LAK run on orthorhombic Sr2HfZrO6 [Pmm2] finished: effective mass of electrons = 0.55 m0
GGA-PBE run on orthorhombic CrMoN2 [Pmm2] finished: enthalpy of formation = -0.39 eV/atom